{"compound": "TiVO4", "system": "two-dimensional (2D) nanosheet, +1.5% in-plane uniaxial strain perpendicular to the shortest lattice vector", "method": "WC", "workfunction [eV]": 6.3}